Calculated properties

At the r2SCAN+rVV10 level, charge-compensated Cr-doped HfO₂, space group Pbcn (No. 60), 12.5% cation-site doping, 3.12% of O sites vacant (no applied stress, one SQS realization with cell contents Hf₂₈Cr₄O₆₂) (remark: not checked against measurements) shows a shortest axis of the pseudocubic unit cell of 4.894 angstrom, a length of the middle pseudocubic axis of 5.176 angstrom and a longest pseudocubic lattice parameter of 5.625 angstrom.
At the r2SCAN level, GaN in the flat-layer P6_3/mmc-type hexagonal structure (planarity imposed), with Zn on 8.33% and Si on 8.33% of cation sites (pinned to the wurtzite polymorph's (0001) surface mesh, biaxial in-plane strain of 0%, cation disorder from a single Ga₄₀Zn₄Si₄N₄₈ SQS) (remark: the same calculation in HSE06 missed its lab check) shows a calculated band-gap energy (counting any defect levels) of 2.07 eV.